Simulation summary

Task: estimate the DFT-HSE06 result for a sheet of BiSb3Te6 in Pm (1 layer).
Answer: electron affinity 4.13 eV